Calculated properties

Q: What does PBEsol give for AlGa2In3P6 (Pm, No. 6)?
A: The minimum optical phonon frequency ω_min at the Γ point (imaginary modes negative) is 53.68 cm⁻¹.

Task: estimate the MEAM (force field) result for NiCo3Mn4 (I4/mmm, No. 139).
Answer: minimum optical phonon frequency ω_min at the Γ point (imaginary modes negative) 50.61 cm⁻¹

Q: What does Stillinger-Weber (force field) give for Zn7HgS6Se2 (P3m1, No. 156)?
A: The minimum optical phonon frequency ω_min at the Γ point (imaginary modes negative) is 27.96 cm⁻¹.

Task: estimate the rVV10 result for Re2SSeTe2 (P3m1, No. 156).
Answer: minimum optical phonon frequency ω_min at the Γ point (imaginary modes negative) 10.49 cm⁻¹

Task: estimate the SevenNet-l3i5 (machine-learned potential) result for a sheet of TiSSe (+4% uniaxial strain in its plane, at right angles to a shortest lattice vector, other dimensions held).
Answer: minimum optical phonon frequency ω_min at the Γ point (imaginary modes negative) 96.99 cm⁻¹

Q: What does SevenNet-0 (machine-learned potential) give for Ga3Nb5C (P63/mcm, No. 193)?
A: The minimum optical phonon frequency ω_min at the Γ point (imaginary modes negative) is 54.00 cm⁻¹.

Task: estimate the HSE06 result for TaSc2C2 (C2/c, No. 15).
Answer: minimum optical phonon frequency ω_min at the Γ point (imaginary modes negative) 146.6 cm⁻¹

Q: What does PET-OMat-S (machine-learned potential) give for In2AgAu2Co (R3m, No. 160)?
A: The minimum optical phonon frequency ω_min at the Γ point (imaginary modes negative) is 28.30 cm⁻¹.

Task: estimate the PBEsol result for hcp cobalt.
Answer: minimum optical phonon frequency ω_min at the Γ point (imaginary modes negative) 161.6 cm⁻¹

Task: estimate the PET-OMat-S (machine-learned potential) result for Al2CuCoRh2Ti2 (P-4m2, No. 115).
Answer: minimum optical phonon frequency ω_min at the Γ point (imaginary modes negative) 101.0 cm⁻¹

Q: What does PBEsol give for NiHf3O (Cmcm, No. 63)?
A: The minimum optical phonon frequency ω_min at the Γ point (imaginary modes negative) is 67.40 cm⁻¹.

Q: What does PET-OMat-S (machine-learned potential) give for GaSr2SiAs (P21/m, No. 11)?
A: The minimum optical phonon frequency ω_min at the Γ point (imaginary modes negative) is 48.79 cm⁻¹.

Task: estimate the PET-OMat-S (machine-learned potential) result for AuFeZr2 (Pmc21, No. 26).
Answer: minimum optical phonon frequency ω_min at the Γ point (imaginary modes negative) 77.36 cm⁻¹

Q: What does SevenNet-l3i5 (machine-learned potential) give for Cd4Rb3CsO2Te4 (P1, No. 1)?
A: The minimum optical phonon frequency ω_min at the Γ point (imaginary modes negative) is 28.15 cm⁻¹.

Q: What does MACE-MPA-0 (machine-learned potential) give for Sn7Co2Ca (I4/mmm, No. 139)?
A: The minimum optical phonon frequency ω_min at the Γ point (imaginary modes negative) is 38.98 cm⁻¹.

Q: What does GFN1-xTB (tight binding) give for In4NP2As (Pm, No. 6)?
A: The minimum optical phonon frequency ω_min at the Γ point (imaginary modes negative) is 27.41 cm⁻¹.

Q: What does HSE06 give for SnPt6Ta (P4/mmm, No. 123)?
A: The minimum optical phonon frequency ω_min at the Γ point (imaginary modes negative) is 63.52 cm⁻¹.

Q: What does MACE-MPA-0 (machine-learned potential) give for SnCd3SSe3 (Cm, No. 8)?
A: The minimum optical phonon frequency ω_min at the Γ point (imaginary modes negative) is 50.08 cm⁻¹.

Q: What does PET-OMat-S (machine-learned potential) give for Ni3Ag2Al (C2/m) (remark: doubtful)?
A: The minimum optical phonon frequency ω_min at the Γ point (imaginary modes negative) is 95.19 cm⁻¹.

Q: What does MACE-MPA-0+D3(BJ) (machine-learned potential) give for S2As2O9 (P21/c, No. 14) (pressurized to 0.5 GPa)?
A: The minimum optical phonon frequency ω_min at the Γ point (imaginary modes negative) is 30.71 cm⁻¹.

Q: What does EAM (force field) give for Co3AgCu4 (Pmm2)?
A: The minimum optical phonon frequency ω_min at the Γ point (imaginary modes negative) is 52.49 cm⁻¹.

Q: What does PET-OMAD-S (machine-learned potential) give for In3GaAs3Bi (P4/mmm)?
A: The minimum optical phonon frequency ω_min at the Γ point (imaginary modes negative) is -69.03 cm⁻¹.

Task: estimate the PET-OMAD-S (machine-learned potential) result for Al4Ga2ScP7 (Imm2, No. 44).
Answer: minimum optical phonon frequency ω_min at the Γ point (imaginary modes negative) 28.12 cm⁻¹

Task: estimate the r2SCAN result for SbAsSe (P4/nmm, No. 129).
Answer: minimum optical phonon frequency ω_min at the Γ point (imaginary modes negative) -157.9 cm⁻¹